Computed values

Within r2SCAN ΔSCF, an In atom (neighbours O at 2.02, 2.05, 2.09, 2.19 and 2.28 Å; nearest metal Ga at 2.93 Å; 3.17 Å from the defect) at interstitial H (charge +1; as a hydroxyl; nearest metals Zn at 2.4 Å, In at 2.5 Å, Zn at 2.8 Å, Zn at 2.9 Å and Ga at 3.2 Å) in reduced-density amorphous InGaZnO4 (ρ = 4.75 g cm⁻³) (remark: not checked against measurements; a learned potential made the glass; includes a lasting rearrangement of the glass; without the cell's charged background, about 0.2 eV higher per unit of positive charge) is found to have an In 3d BE shift vs. mean In BE of the defect-free film of 0.04 eV.